{"formula": "YHg", "sg": "Pm-3m", "xc": "PBEsol", "density of states within about 0.2 eV of the Fermi energy [states/eV per atom]": 1.173, "Fermi velocity averaged over the Fermi surface [10⁵ m/s]": 3.191, "G_H [GPa]": 28.46, "Young's modulus E in the Hill approximation [GPa]": 75.71, "C11 [GPa]": 97.33, "C12 [GPa]": 62.72}
{"formula": "WGeSi", "sg": "Cmcm, #63", "case": "(010) biaxial strain, ε = -1%", "xc": "r2SCAN", "lattice parameter a [Å]": 4.581, "lattice parameter b [Å]": 8.020, "unit-cell parameter c [Å]": 4.578, "calculated density [g/cm^3]": 11.24, "mean distance to the closest neighbouring atom [Å]": 2.621, "minimum first-shell coordination distance d_min of W [Å]": 2.619}
{"formula": "Pt₃Ni₅Si₄", "sg": "P3m1, #156", "xc": "PBEsol", "lattice parameter a [Å]": 3.905, "unit-cell parameter c [Å]": 11.15, "calculated density [g/cm^3]": 11.17, "mean distance to the closest neighbouring atom [Å]": 2.350, "minimum first-shell coordination distance d_min of Si [Å]": 2.253, "longest Si bond length in the first coordination shell [Å]": 2.904}
{"formula": "Ta₃Al₅", "sg": "Pmmm, #47", "xc": "PW91", "calculated band gap [eV]": 0.0}
{"formula": "NiPtAg₂Cu₄", "sg": "P4/mmm, #123", "case": "(001) biaxial strain, ε = -2.4%", "xc": "PBEsol", "density of states within about 0.4 eV of the Fermi energy [states/eV per atom]": 0.406, "strain-induced change in total energy [meV/atom]": 4.518, "half-trace of the in-plane stress tensor (compression negative) [GPa]": -1.882}
{"formula": "CaBi2", "sg": "Cmcm", "xc": "PBEsol", "remark": "doubtful", "density of states within about 0.2 eV of the Fermi energy [states/eV per atom]": 0.396}
{"formula": "HgZnGaP₂", "sg": "P2/m, #10", "xc": "PBE", "V/N [Å3/atom]": 19}
{"formula": "Hf₄Cr₃N₇", "sg": "C2/m, #12", "xc": "SevenNet-l3i5 (machine-learned potential)", "lowest zone-center optical phonon frequency (negative if imaginary) [cm-1]": -83.32}
{"formula": "B₄PAsSb₂", "sg": "Pm, #6", "xc": "LDA", "electron band mass [m₀]": 0.30}
{"formula": "Ge₃Si₇", "sg": "R3m, #160", "case": "(010) biaxial strain, ε = +1.6%", "xc": "GFN1-xTB (tight binding)", "remark": "doubtful", "electron band mass [m₀]": 0.36}
{"formula": "Nb₂TiMoO₈", "sg": "Pmmm, #47", "xc": "LAK", "calculated band gap [eV]": 0.0}
{"formula": "InMnO3", "sg": "P63/mmc", "case": "-2.4% biaxial strain in the (0001) plane", "xc": "TPSS", "remark": "not the ground state", "magnetic moment [Bohr magnetons per atom]": 0.7}
{"formula": "Ru₅Pt₃", "sg": "P6̄m2, #187", "case": "(0001) biaxial strain, ε = -2%", "xc": "r2SCAN", "out-of-plane strain ε_⊥ for the (0001) orientation [%]": 1.574}
{"formula": "Al₄PAs₂Sb", "sg": "P3m1, #156", "xc": "revPBE+D3(BJ)", "harmonic mean of the directional hole effective masses [m₀]": 0.277}
{"formula": "ZnSiO₃", "sg": "Ibam, #72", "case": "uniaxial [010] strain of -0.5%", "xc": "PBEsol", "harmonic mean of the directional hole effective masses [m₀]": 1.569, "strain-induced change in total energy [meV/atom]": 0.050, "uniaxial stress (tension positive) [GPa]": -0.162}
{"formula": "CsBiO3", "sg": "Pm-3m", "case": "-2.4% uniaxial strain along [001]", "xc": "PBEsol", "calculated density [g/cm^3]": 8.049, "mean distance to the closest neighbouring atom [Å]": 2.327, "minimum first-shell coordination distance d_min of Bi [Å]": 2.119, "longest Bi bond length in the first coordination shell [Å]": 2.179, "average lateral strain [%]": 0.364}